Computed values

We ran PBEsol on the band of the bend of OH bonded to Si (mixed with the Si-O stretch of OH bonded to Si; motion of the slab's own bonds; the higher in wavenumber of 2 such; one mode per cell) at the reacting site before the step O-H* + Si(nPr)Cl3 → O-Si(nPr)Cl2* + HCl on amorphous SiO2 with 4.1 OH per nm² (1.5 nm² cell) (remark: not checked against measurements; one small patch, and a learned potential made the glass; less sure, as it couples to atoms that were held) and found that its absolute IR intensity A per cell (E-field perpendicular to the surface) is 76 km/mol. We ran rev-vdW-DF2 on the band of the rock of CH3 bonded to N (the 2nd highest in wavenumber of 3 such; 2 modes per cell) at the reacting site after the step Si-H* + HfCp(NMe2)3 → Si-Hf(C5H5)(NMe2)2* + HNMe2 on H–Si(100)(2×1) with one Si–H bond per dimer atom (1.2 nm² cell) (remark: not checked against measurements; the product may have lower forms) and found that its absolute IR intensity A per cell (E-field perpendicular to the surface) is 2.7 km/mol. When the band of the N-H stretch of hydrogen-bonded NH2 bonded to two Si (2 modes per cell) at the reacting site after the step N-MoF5* + N2H4 → N-MoF4(NHNH2)* + HF (earlier: MoF6 binds at N-H and loses F as HF; one surface proton had also moved) on β-Si3N4(0001) with 6.0 NH2 and 6.0 NH per nm² (1.5 nm² cell) is calculated with PBEsol (remark: not checked against measurements; the product may have lower forms; rough, from few k-points), the IIR per cell (in-plane, x + y) is 2000 km/mol. We ran r2SCAN+rVV10 on the band of the rock of CH3 bonded to Si (mixed with the antisymmetric Si-C stretch of CH3 bonded to Si; the lower in wavenumber of 2 such; 2 modes per cell) at the reacting site after the step O-H* + SiMe3(NMe2) → O-SiMe3* + HNMe2 on a-Al2O3 (7.2 OH/nm²) (1.1 nm² cell) (remark: not checked against measurements; one small patch, and a learned potential made the glass; the product may have lower forms) and found that its absolute IR intensity A per cell (E-field perpendicular to the surface) is 13 km/mol. When the band of the torsion of OH2 bonded to Hf (3 modes per cell) on hydroxylated m-HfO2(-111) (per nm²: 2.3 terminal OH, 2.3 μ-OH, 2.3 H2O) (1.3 nm² cell) is calculated with PBEsol (remark: not checked against measurements), the absolute IR intensity A per cell (E-field perpendicular to the surface) is 30 km/mol. We ran PBEsol on the band of the Ge-H stretch of GeH bonded to three Ge (3 modes per cell) at the reacting site after the step H2S(g) → SH* + H* (at two bonded surface atoms (bare Ge and bare Ge)) on otherwise H-terminated Ge(110) (1.4 nm² cell) (remark: not checked against measurements; the product may have lower forms) and found that its absolute IR intensity A per cell (E-field perpendicular to the surface) is 28 km/mol.